the study of a defect (r2SCAN, against HSE06's band edges) predicts that the K_Ba defect in tetragonal ordered Ba0.75Sr0.25TiO3 (I4mm) has an energy of formation of the defect with the Fermi energy at the gap centre, in the growth limit that favours it of 0.04 eV.
the study of a defect (r2SCAN, against HSE06's band edges, with one trapped carrier's self-interaction removed) predicts that Mg on Ga's site in BaGa(BO3)F2 (P63/m) has an energy of formation of the defect with the Fermi energy at the gap centre, in the growth limit that favours it of 0.11 eV.
the study of a defect (r2SCAN, against HSE06's band edges) gives the H_i defect in tetragonal Li2BaSe2 (I4/mmm) an energy of formation of the defect with the Fermi energy at the gap centre, in the growth limit that favours it of 1.74 eV.
the study of a defect (r2SCAN, against HSE06's band edges) gives the Ar_i defect in pyrochlore scandium disilicate (Fd-3m) an energy of formation of the defect with the Fermi energy at the gap centre, in the growth limit that favours it of 10.83 eV and a formation energy of the interstitial with the Fermi level at midgap, referenced to the pure element of 10.83 eV.
the study of a defect (r2SCAN, against HSE06's band edges) predicts that the Ni_Cu defect in orthorhombic CuGeON (Pmc2_1) has an energy of formation of the defect with the Fermi energy at the gap centre, in the growth limit that favours it of 0.63 eV.
the study of a defect (r2SCAN+rVV10, against HSE06's band edges, with one trapped carrier's self-interaction removed) gives the Sb_Te defect in tetragonal ordered Cd0.75Zn0.25Te (I-42m) an energy of formation of the defect with the Fermi energy at the gap centre, in the growth limit that favours it of 0.56 eV and a mid-gap defect formation energy minimised over sites and allowed chemical potentials of 0.56 eV.
the study of a defect (r2SCAN, against HSE06's band edges) predicts that interstitial Ag in Cd4Se3S (Pmn21) has an energy of formation of the defect with the Fermi energy at the gap centre, in the growth limit that favours it of 0.59 eV and a formation energy of the interstitial with the Fermi level at midgap, referenced to the pure element of 0.59 eV.
the study of a defect (r2SCAN+rVV10, against HSE06's band edges, with one trapped carrier's self-interaction removed) gives the H_i defect in tetragonal RbCaAs (P4/nmm) an energy of formation of the defect with the Fermi energy at the gap centre, in the growth limit that favours it of 1.12 eV.
the study of a defect (r2SCAN, against HSE06's band edges) gives interstitial C in Zn2SiO4 (Pbca) an energy of formation of the defect with the Fermi energy at the gap centre, in the growth limit that favours it of 3.60 eV and a formation energy of the interstitial with the Fermi level at midgap, referenced to the pure element of 3.60 eV.
the study of a defect (r2SCAN, against HSE06's band edges) gives the Sb_Ge defect in monoclinic Sc2GeO5 (C2/c) an energy of formation of the defect with the Fermi energy at the gap centre, in the growth limit that favours it of 0.83 eV.
the study of a defect (r2SCAN+rVV10, against HSE06's band edges) gives the Ge_Sb defect in cubic ordered InSb0.75As0.25 (P-43m) an energy of formation of the defect with the Fermi energy at the gap centre, in the growth limit that favours it of 0.44 eV.
the study of a defect (r2SCAN+rVV10, against HSE06's band edges) predicts that Si on As's site in MgIn2SnAs4 (I-42m) has an energy of formation of the defect with the Fermi energy at the gap centre, in the growth limit that favours it of 1.69 eV.
the study of a defect (r2SCAN, against HSE06's band edges) gives interstitial Ni in ZnCN2 (I-42d) an energy of formation of the defect with the Fermi energy at the gap centre, in the growth limit that favours it of 3.39 eV and a formation energy of the interstitial with the Fermi level at midgap, referenced to the pure element of 2.30 eV.
the study of a defect (r2SCAN+rVV10, against HSE06's band edges) predicts that the Sb_S defect in monoclinic PdGeS3 (C2/m) has an energy of formation of the defect with the Fermi energy at the gap centre, in the growth limit that favours it of 1.74 eV.
the study of a defect (r2SCAN+rVV10, against HSE06's band edges) predicts that Cu on As's site in GeAs4Te7 (P-3m1) has an energy of formation of the defect with the Fermi energy at the gap centre, in the growth limit that favours it of -0.29 eV.
the study of a defect (r2SCAN, against HSE06's band edges) gives the As_i defect in hexagonal Mg3BN3 (magnesium boron nitride) (P6_3/mmc) an energy of formation of the defect with the Fermi energy at the gap centre, in the growth limit that favours it of 4.77 eV and a formation energy of the interstitial with the Fermi level at midgap, referenced to the pure element of 3.89 eV.